| Formula | Symmetry | Functional | Formation energy [eV per atom] |
|---|---|---|---|
| N2OU3 | C2/m | r²SCAN | -1.9 |
| O12Y4Zr3 | P-1 | HSE06 | -3.7 |
| Hg3SeTe2 | P3_112 | r²SCAN+rVV10 | -0.2 |
| AlCl6KPd | P2_1/m | r²SCAN+rVV10 | -1.6 |